HSE06-D3(BJ)//r²SCAN+rVV10 with a ωB97M-V cluster correction run on α-cristobalite SiO2(101) with 4.9 single silanols per nm², etch step (*O)3Si(OCH3) + HCl(g) → (*O)2SiCl(OCH3) + *OH (HCl breaking the Si-O back bond), 1.63 nm² cell (remark: not checked against measurements) finished: binding energy of the reactant to the surface (negative if bound) = -0.38 eV, relative energy of the product (separated reactants = 0) = 0.86 eV
ωB97M-V//r²SCAN+rVV10 run on hydroxylated α-Al2O3(0001), with 5.1 terminal OH and 5.1 bridging OH per nm², reaction O-H* + Hf(NEtMe)4 → O-Hf(NEtMe)3* + HNEtMe (first ligand exchange), in-plane supercell area 1.37 nm² (remark: not checked against measurements) finished: binding energy before reaction (negative if bound) = -0.95 eV, energy of reaction between isolated reactants and isolated products = -1.45 eV, energy change from the separated reactants to the separated products, at the energetically preferred site found = -1.53 eV, E(adsorbed products) − E(separated reactants), before desorption = -2.03 eV, energy needed to release the adsorbed product into the gas phase = 0.58 eV